Computed values

amorphous InGaZnO4 of low density (4.75 g/cm³), O atom (bonded to 2 Ga and 1 Zn; 3.26 Å from the defect) at an O vacancy (charge +2; the missing O was bonded to 1 In, 1 Ga and 1 Zn; nearest metals Zn at 1.9 Å, In at 2.2 Å, Ga at 2.5 Å, Ga at 3.2 Å and Ga at 3.3 Å) by r2SCAN meta-GGA (remark: not checked against measurements; a learned potential made the glass; without the cell's charged background, about 0.2 eV higher per unit of positive charge; with the core hole its sign may differ) → O 1s binding energy shift in the initial-state approximation, relative to the O mean in the pristine film 0.39 eV, change in the atom's initial-state O 1s binding energy on introducing the defect 0.67 eV